According to r2SCAN + SOC + Boltzmann transport with a constant relaxation time, LiNi2Sn [Fm-3m] (r2SCAN structure) (remark: the same calculation in r2SCAN missed its lab check on Hall coefficients for a constant mean free path; the lattice has imaginary phonons at 295 K in one or more functionals) has a 295 K ordinary Hall coeff. (low field, − for electrons, + for holes) of 0.299 ×10⁻¹⁰ m³/C.

At the r2SCAN level, a Zn atom (bonded to 4 O; 3.72 Å from the defect) at an O vacancy (charge 0; the missing O was bonded to 2 Ga and 2 Zn; nearest metals Ga at 1.5 Å, Zn at 1.8 Å, Zn at 1.9 Å, Ga at 2.4 Å and Zn at 3.5 Å) in amorphous InGaZnO4 (cooled at 3 K/ps) (remark: such values missed their lab check; a learned potential made the glass) shows a ⁶⁷Zn NMR quadrupolar coupling parameter C_Q of 14.7 MHz and an electric-field-gradient (EFG) asymmetry η of 0.82.

At the a collision-limit estimate on r2SCAN-D4//PBE0-D3(BJ) level, the gas-phase reaction GeCl2(PMe3) → GeCl2 + PMe3 (remark: not checked against measurements) shows a log10 of an upper bound on the high-pressure rate constant in s⁻¹ at 200 °C of 5.2, a log10 of an upper bound on the high-pressure rate constant in s⁻¹ at 300 °C of 7.4 and a log10 of an upper bound on the high-pressure rate constant in s⁻¹ at 400 °C of 9.0.

At the CCSD(T)//ωB97X-D3(BJ) level, the gas-phase DEA channel Sc(SiH$_{3}$)$_{3}$ + e⁻ → Sc(SiH$_{3}$)$_{2}$⁻ + SiH$_{3}$ (remark: not checked against measurements; a ground state's spin is unsure) shows a thermodynamic threshold (T = 0 K) of 0.87 eV.

According to DD-r2SCAN + one-dimensional multiphonon theory with HSE06 coupling, iron at the indium position ($\mathrm{Fe_{In}}$) in c-In$_{2}$O$_{3}$ (on the In site with 6 O neighbours at a mean 2.19 Å, net spin 4 μB at charge +1 and 5 μB at charge 0) (remark: the host also self-traps holes; from an extrapolated curve; such values missed their lab check badly, and real capture can be far faster) has a σ$_{p}$ (direct multiphonon, 300 K, q = 0) of 2.5e-15 cm².

At the RPBE//rev-vdW-DF2 level, the CCCCC* ⟶ CCCC* + C* dissociation on the Si-terminated (111) facet of TiSi$_{2}$ (C54 phase) (remark: the surface itself rearranges; the barrier may be too low, as DFT didn't follow the whole path) shows an activation barrier relative to the adsorbed reactant of 1.51 eV.

According to r2SCAN+rVV10, the reaction Mo(C6H6)2 → C12H11Mo* + H* (by C-H scission) at a full inhibitor layer of bis(dimethylamino)dimethylsilane (bound by SiMe2(NMe2)2 → SiC6H17N2* + ½ H2; 2.0 per nm²), less one molecule per cell, on clean (110) surface of molybdenum (1.54 nm² cell) (remark: not checked against measurements; a structure isn't fully relaxed; an unconfirmed saddle; its electronic state is in doubt; the inhibitors move aside, over an unknown barrier) has a TS energy relative to separated reactants of -2.81 eV and an inhibitor-induced shift in transition-state energy (inhibited minus uninhibited surface, each at its best site) of 0.55 eV.

According to r2SCAN+rVV10//rev-vdW-DF2, HF* dissociation to F* and H* on the Al/Ir-terminated IrAl(110) surface (remark: the same calculation in rev-vdW-DF2 missed its lab check) has an activation barrier relative to the adsorbed reactant of 0.03 eV and an apparent activation barrier, referenced to the gas-phase reactant of -0.28 eV.

At the DD-PBE0 on HSE06 geometries level, an oxygen divacancy ($\mathrm{Vac_{O}}$–$\mathrm{Vac_{O}}$) in monoclinic HfZrO$_{4}$ [#7] (polar orthorhombic phase, Hf and Zr in alternate (001) planes, charge +1, spin 1/2, on the O site with 1 Hf and 2 Zr at a mean 2.11 Å and the O site with 2 Hf and 2 Zr at a mean 2.19 Å, about C1 symmetry, nucleus: Zr with 6 O at 2.10 to 2.21 Å, with the most spin) (remark: the isotropic part is numerically unsure by about 3 MHz; the isotropic part lacks core polarization) shows an isotropic component of the ⁹¹Zr hyperfine tensor of -105 MHz.

According to PBEsol, H_i at the fcc Cu asymmetric Σ75 (3 $\bar{4}$ 0)/(2 $\bar{1}$1 10) GB (52.2° misorientation) (site ranked 107 of 151 from the most stable by a learned potential, 1.04 solute atoms per nm²) (remark: not checked against measurements; may depend on the cell's size) has a segregation energy, E$_{seg}$ = E(segregated) − E(most stable site in bulk Cu) of 0.04 eV.

According to ωB97M-V/SMD//B3LYP-D4 with no outer waters, aqueous [Ca(NO3)(H2O)6]⁺ (distorted dodecahedral, singlet, ligand bound by 2 O; ligand, in any protonation state: nitrate) has a HOMO energy of -10.458 eV, a LUMO energy (may be a diffuse state) of 0.400 eV, a continuum solvation free energy ΔG$_{solv}$ of -383.0 kJ/mol and a dipole moment relative to the centre of mass of 15.87 D.

At the LDA on r2SCAN geometries level, the shifted antiphase boundary (APB) on the (110) plane of cubic CdS [#216] (after sliding sideways from the ideal structure) (remark: not checked against measurements) shows a fault energy per unit area of 406 mJ/m².

According to transition-state theory on r2SCAN+rVV10, a lone molybdenum adatom on a pseudomorphic Pt monolayer film on Ru(0001) (remark: not checked against measurements; the added element's arrangement is assumed; only a scale, as the barrier is under 3 kT) has a per-path rate constant for hopping in the lowest-barrier direction at 250 °C of 1.2e+11 s⁻¹ and a per-path rate constant for hopping in the lowest-barrier direction at 400 °C of 2.2e+11 s⁻¹.

At the r2SCAN ΔSCF level, a Zn atom (neighbours O at 1.97, 2.11, 2.21 and 2.41 Å; H at 1.62 Å; nearest metal Zn at 2.70 Å; 1.62 Å from the defect) at interstitial H (charge -1; as H on metal; nearest metals Zn at 1.6 Å, In at 2.1 Å, Zn at 2.6 Å, Zn at 3.2 Å and Zn at 3.2 Å) in amorphous oxide of In and Zn in the atomic ratio 1:5 (remark: not checked against measurements; a learned potential made the glass; usually not the lowest form at this charge; without the cell's charged background, about 0.2 eV higher per unit of positive charge) shows a Zn 2p BE shift vs. mean Zn BE of the defect-free film of 0.67 eV.

According to rev-vdW-DF2, the Se interstitial embedded within the layer of free-standing monolayer InSe (remark: its spin or shape changed in this method; not checked against measurements) has a charge-neutral formation energy relative to the elemental solid of Se of 0.19 eV, a defect formation energy in the neutral charge state, In-rich limit of 1.08 eV and a defect formation energy in the neutral charge state, Se-rich limit of 0.19 eV.

According to harmonic transition-state theory on r2SCAN+rVV10//rev-vdW-DF2, the reaction Al(N(CH3)2)3* + Ni(tmeda)Cl2* → Al(N(CH3)2)3Cl* + Ni(tmeda)Cl* on Al/Ni-terminated NiAl(110) (tmeda: tetramethylethylenediamine) (remark: the same calculation in rev-vdW-DF2 missed its lab check on barriers; only an estimate, as no saddle converged) has a log10(k$_{f}$/s⁻¹) at 200 °C, per site at unit coverages of 3.9, a log10(k$_{f}$/s⁻¹) at 300 °C, per site at unit coverages of 5.3, a log10(k$_{f}$/s⁻¹) at 400 °C, per site at unit coverages of 6.3 and a base-10 logarithm of the per-site reverse rate constant in s⁻¹ at 300 °C and unit coverages of 4.2.

According to r2SCAN-D4//ωB97X-D3(BJ), the gas-phase dissociative ionization e⁻ + Ti(MeCp)I3 → Ti(MeCp)I2 + I⁺ + 2 e⁻ (remark: not checked against measurements; includes a large, rough spin-orbit shift) has a thermodynamic threshold (T = 0 K) of 12.83 eV.

According to rev-vdW-DF2, the reaction Rh(C2H4)2(Cp)* → Rh(C2H4)(Cp)* + C2H4* on Al/Rh-terminated RhAl(110) (remark: this method missed its lab check; only an estimate, as no saddle converged) has an activation barrier relative to the adsorbed reactant of 1.46 eV and an apparent activation barrier, referenced to the gas-phase reactant of 0.68 eV.

According to optB88-vdW//rev-vdW-DF2, the reaction 3 Al(N(CH3)2)3(g) + Ni(CH2CHCH2)Cp(g) → NiAl3(s) + 17/5 CpH(g) + 9 HCN(g) + 173/10 H2(g) (remark: this method missed its lab check, putting depositions too far uphill) has an electronic contribution to the reaction energy of 22.77 eV, a Δ$_{r}$G at 200 °C, p$_{i}$ = 1 bar for every gas of 1.65 eV, a Δ$_{r}$G at 300 °C, p$_{i}$ = 1 bar for every gas of -1.84 eV and a Δ$_{r}$G at 400 °C, p$_{i}$ = 1 bar for every gas of -5.36 eV.

According to HSE06 on r2SCAN geometries, an O atom (bonded to 4 Zn at 1.96 to 2.18 Å) in amorphous oxide of In and Zn in the atomic ratio 1:3 (defect-free, quenched sample 4) (remark: such values missed their lab check; a learned potential made the glass) has a ¹⁷O C_Q of 3.08 MHz.

At the r2SCAN+rVV10 level, nickel-doped Hf$_{0.5}$Zr$_{0.5}$O$_{2}$, monoclinic P21/c polymorph, 9.38% cation-site substitution, 4.69% of O sites vacant as compensation (stress-free, one quasi-random Zr15Hf14Ni3O61 cell) shows an average effective coordination number of Ni of 5.1, a mean bond length around Ni of 2.055 Å, an average effective coordination number of Hf of 6.5, a mean bond length around Hf of 2.117 Å, an average effective coordination number of Zr of 6.4 and a mean bond length around Zr of 2.124 Å.

According to ωB97M-V//ωB97X-D3(BJ), the gas-phase ion-pair formation e⁻ + SbMe2(iPr) → SbMe(iPr)⁺ + CH3⁻ + e⁻ (remark: not checked against measurements) has a thermodynamic threshold (T = 0 K) of 9.69 eV.

According to LDA on r2SCAN+rVV10 geometries, a shorted capacitor of wurtzite Al0.67Sc0.33N (0001) on Pt(111) and under Al(111) (8 cation planes thick, ordered alloy with zigzag chains of the rarer cation, fcc Pt and fcc Al strained to fit the film, abrupt single-domain model, polarized toward the top interface) (remark: the same calculation in HSE06 missed its lab check) has an electron injection barrier at the electrode from which the polarization points away of 1.39 eV, an electron Schottky barrier height with polarization pointing toward the interface of 0.68 eV, a hole SBH at the interface on the tail side of the polarization vector of 1.18 eV and a depth of the valence-band maximum below the electrode Fermi level (P toward the interface) of 1.89 eV.

At the scalar-relativistic CCSD(T) level, an isolated neutral V–Ga atom pair (lowest electronic state found, relative to the separate atoms) (remark: not checked against measurements) shows a V(r = 0.25 Å) of 7735.0 eV, a V(r = 0.3 Å) of 5010.1 eV, a V(r = 0.35 Å) of 3432.5 eV, a V(r = 0.4 Å) of 2447.3 eV, a V(r = 0.45 Å) of 1701.4 eV and a V(r = 0.5 Å) of 1200.4 eV.